Simulation summary

monoclinic AlGePSr₂ (space group P2₁/m, #11), (010) facet, film thickness 12.7 Å / PBEsol / surface energy γ: 0.9 J/m2
KNaPdSe2 (space group Cmc21), (110) surface, 10.7 Å film / PBEsol / surface energy γ: 0.8 J/m2
monoclinic BBrCl₄La₄ (space group C2/m, #12), (100) facet, film thickness 8.6 Å / sX-LDA (remark: doubtful: it includes the strain energy of another functional's geometry) / surface energy γ: 0.1 J/m2
cubic sodium molybdenum fluoride NaMoF₆ (space group Fm3̄m, #225), (001) facet, film thickness 12.5 Å / PBEsol / surface energy γ: 0.1 J/m2
monoclinic calcium scandium copper selenide CaScCuSe₃ (space group P2₁/m, #11), (001) facet, film thickness 16.9 Å / MACE-MPA-0 (machine-learned potential) / surface energy γ: 0.3 J/m2
tetragonal intermetallic Y₃Ag₂In (space group P4/mmm, #123), (101) facet, film thickness 3.4 Å / LDA (remark: doubtful: it includes the strain energy of another functional's geometry) / surface energy γ: 1.4 J/m2
tetragonal intermetallic YScRhPt (space group P4mm, #99), (110) facet, film thickness 11.7 Å / HSE06 (remark: doubtful: it includes the strain energy of another functional's geometry) / surface energy γ: 1.2 J/m2
orthorhombic barium sulfide BaS₃ (space group Aea2, #41), (100) facet, film thickness 3.4 Å / r2SCAN+SOC / surface energy γ: 0.3 J/m2
CaO2 (space group Immm), (001) surface, 11.4 Å film / HSE06 / surface energy γ: 0.7 J/m2
tetragonal intermetallic Mg₅Ni (space group P4/mmm, #123), (101) facet, film thickness 9.0 Å / PET-OMat-S (machine-learned potential) / surface energy γ: 0.8 J/m2
rhombohedral indium tin bromide InSnBr₃ (space group R3̄, #148), (0001) facet, film thickness 14.2 Å / HSE06 (remark: doubtful: it includes the strain energy of another functional's geometry) / surface energy γ: 0.0 J/m2
orthorhombic intermetallic Ti₃MoGa₂ (space group Cmmm, #65), (100) facet, film thickness 6.4 Å / PBEsol / surface energy γ: 2.3 J/m2
orthorhombic intermetallic TaPd₆Cu₅ (space group Cmmm, #65), (010) facet, film thickness 11.8 Å / r2SCAN+SOC (remark: doubtful: it includes the strain energy of another functional's geometry) / surface energy γ: 1.6 J/m2
monoclinic lanthanum hafnium niobium nitride LaHfNbN₃ (space group P2₁/m, #11), (100) facet, film thickness 5.6 Å / SevenNet-l3i5 (machine-learned potential) / surface energy γ: 1.4 J/m2
RhCo (space group P4/mmm), (101) surface, 10.5 Å film / WC (remark: doubtful: it includes the strain energy of another functional's geometry) / surface energy γ: 2.2 J/m2
hexagonal FSeY (space group P6₃/mmc, #194), (112̄0) facet, film thickness 7.9 Å / r2SCAN+SOC / surface energy γ: 0.7 J/m2
hexagonal intermetallic Ti₂CuAl₃ (space group P6₃/mmc, #194), (101̄0) facet, film thickness 8.9 Å / HSE06 (remark: doubtful: it includes the strain energy of another functional's geometry) / surface energy γ: 1.8 J/m2
cubic intermetallic Sc₂RuIr (space group Fm3̄m, #225), (110) facet, film thickness 9.0 Å / PET-MAD-S 1.6 (machine-learned potential) / surface energy γ: 2.3 J/m2
Ca3Ga4Al2 (space group C2/m), (010) surface, 8.8 Å film / HSEsol (remark: doubtful: it includes the strain energy of another functional's geometry) / surface energy γ: 1.1 J/m2
LaPdAuSn2 (space group P4/nmm), (100) surface, 4.6 Å film / r²SCAN / surface energy γ: 0.9 J/m2
tetragonal intermetallic VMo₄Ir₅ (space group P4/mmm, #123), (110) facet, film thickness 7.7 Å / HISS (remark: doubtful: it includes the strain energy of another functional's geometry) / surface energy γ: 3.7 J/m2
tetragonal intermetallic Sc₄FeCo₃ (space group I4/mmm, #139), (100) facet, film thickness 6.5 Å / r²SCAN / surface energy γ: 1.6 J/m2
MnAu2Ag (space group I-4m2), (100) surface, 6.0 Å film / r²SCAN / surface energy γ: 1.2 J/m2
orthorhombic Ge₂MoSi₄Ti₂ (space group C222, #21), (001) facet, film thickness 6.5 Å / r²SCAN / surface energy γ: 2.1 J/m2